At the optB86b-vdW level, a bilayer of α-In2Se3 (fourfold side down) on α-In2Se3 (fourfold side up) in AcBbA BcCaB stacking (at -4% biaxial strain, sites lettered from the bottom, anions in capitals) (remark: not checked against measurements; a layer's own planes slip at some shifts, so it may keep its form only by symmetry) shows a potential step (top vacuum minus bottom vacuum) of -16.4 mV, an in-plane rigid-layer mode frequency of 10.9 1/cm, a rigid-layer breathing mode frequency of 20.9 1/cm and a site-averaged interlayer electrostatic potential difference φ_upper − φ_lower of -16.6 mV.